[rVV10] tantalum molybdenum telluride TaMoTe4 (Pmn21), ultrathin sheet, 2L: DOS near E_F (about ±0.2 eV) = 0.453 states/eV per atom
[r²SCAN] Ti4Mo3 intermetallic (Cm), (010) face, film thickness 7.9 Å: DOS near E_F (about ±0.2 eV) = 1.120 states/eV per atom
[r²SCAN] Ca3Mg2In3 intermetallic (Immm), (010) face, film thickness 9.8 Å: DOS near E_F (about ±0.2 eV) = 0.454 states/eV per atom
[vdW-DF3-opt1] Pt4ZnAl3 (I4/mmm), (100) surface, 10.0 Å film (remark: doubtful): DOS near E_F (about ±0.2 eV) = 0.371 states/eV per atom
[GGA-PBEsol] yttrium germanide Y2Ge5 (Pmmn), (100) face, film thickness 3.9 Å: DOS near E_F (about ±0.2 eV) = 0.338 states/eV per atom
[rMS-RPBEl] CaYAuAg intermetallic (F-43m), (110) face, film thickness 5.0 Å: DOS near E_F (about ±0.2 eV) = 0.930 states/eV per atom
[HSE] Ni2CuAl2 intermetallic (R3m), (11-20) face, film thickness 8.0 Å: DOS near E_F (about ±0.2 eV) = 0.343 states/eV per atom
[r²SCAN] IrRhZnGa intermetallic (F-43m), (110) face, film thickness 4.2 Å: DOS near E_F (about ±0.2 eV) = 0.815 states/eV per atom
[rev-vdW-DF2] NbMo4 intermetallic (I4/m): DOS near E_F (about ±0.2 eV) = 0.540 states/eV per atom
[r2SCAN+SOC] Pt4CuGa (C2/m), (100) surface, 22.0 Å film: DOS near E_F (about ±0.2 eV) = 0.590 states/eV per atom
[HSE] barium indium germanide BaIn4Ge2 (P42/mnm), (001) face, film thickness 6.7 Å: DOS near E_F (about ±0.2 eV) = 0.339 states/eV per atom
[r²SCAN] Hf4NO(001) surface (P21/c), film thickness 14.0 Å: DOS near E_F (about ±0.2 eV) = 0.708 states/eV per atom
[GAM] Ta8Nb3 intermetallic (C2/m), (110) face, film thickness 13.3 Å: DOS near E_F (about ±0.2 eV) = 1.267 states/eV per atom
[SCAN+rVV10] tantalum molybdenum nitride Ta2MoN3 (P-6m2), (11-20) face, film thickness 8.7 Å: DOS near E_F (about ±0.2 eV) = 0.384 states/eV per atom
[r2SCAN+D3(BJ)-ATM] ZrPd7As2 (I4/mmm), (100) surface, 4.0 Å film (remark: doubtful): DOS near E_F (about ±0.2 eV) = 0.505 states/eV per atom
[GGA-PBEsol] Cu2STe(110) surface (I-42d), film thickness 7.7 Å: DOS near E_F (about ±0.2 eV) = 0.517 states/eV per atom
[r²SCAN] zirconium germanide Zr2Ge, (101)-oriented slab, thickness ~10 Å, Fe replacing the outermost Ge atoms: DOS near E_F (about ±0.2 eV) = 0.870 states/eV per atom
[r²SCAN] VMo intermetallic (Pm-3m), (110) face, film thickness 10.7 Å: DOS near E_F (about ±0.2 eV) = 0.863 states/eV per atom
[rMS-RPBEl] niobium palladium silicide NbPdSi (Pnma), (010) face, film thickness 5.6 Å: DOS near E_F (about ±0.2 eV) = 0.736 states/eV per atom
[GGA-PBEsol] zirconium tantalum carbide ZrTa4C5 (I4/mmm), (001) face, film thickness 11.2 Å: DOS near E_F (about ±0.2 eV) = 0.518 states/eV per atom
[LDA] Mo3IrPt2 intermetallic (P2/m), (100) face, film thickness 14.6 Å: DOS near E_F (about ±0.2 eV) = 0.737 states/eV per atom
[r²SCAN] TaIr2 (I41/amd), (001) surface, 12.0 Å film: DOS near E_F (about ±0.2 eV) = 0.591 states/eV per atom
[r²SCAN] MgAg3In3 intermetallic, (0001)-oriented slab, approximately 11 Å thick, indexed in the unit cell of the ordered structure (remark: doubtful): DOS near E_F (about ±0.2 eV) = 0.337 states/eV per atom
[r²SCAN] LaIr2PdAl4 intermetallic (R-3m), (10-10) face, film thickness 4.9 Å (remark: doubtful): DOS near E_F (about ±0.2 eV) = 0.460 states/eV per atom
[LDA] indium telluride In3Te (Pnma), (001) face, film thickness 12.9 Å (remark: doubtful): DOS near E_F (about ±0.2 eV) = 0.381 states/eV per atom
[r2SCAN+rVV10] Ca2Fe2Ge2N (C2/m), (010) surface, 7.9 Å film: DOS near E_F (about ±0.2 eV) = 0.687 states/eV per atom
[r2SCAN+SOC] Pd3CuGa2 intermetallic (P4/mmm), (110) face, film thickness 4.4 Å: DOS near E_F (about ±0.2 eV) = 0.417 states/eV per atom
[TM] MnFeNiGa intermetallic (F-43m): DOS near E_F (about ±0.2 eV) = 0.536 states/eV per atom, ⟨v_F⟩ = 1.903 10⁵ m/s, spin polarization near the Fermi level = 88.12 %, largest local spin magnetic moment μ_spin = 2.767 Bohr magnetons
[BLYP] YPt2Ga intermetallic (P63/mmc), (11-20) face, film thickness 10.8 Å: DOS near E_F (about ±0.2 eV) = 0.448 states/eV per atom
[HSE] yttrium copper arsenide Y2CuAs2 (P63/mmc), (11-20) face, film thickness 6.1 Å: DOS near E_F (about ±0.2 eV) = 0.373 states/eV per atom
[r²SCAN] MgAg3Ga3 intermetallic (R-3), (0001) face, film thickness 10.4 Å (remark: doubtful): DOS near E_F (about ±0.2 eV) = 0.314 states/eV per atom
[r2SCAN+SOC] LaPtPdGa2 intermetallic (P4/nmm): DOS near E_F (about ±0.2 eV) = 0.629 states/eV per atom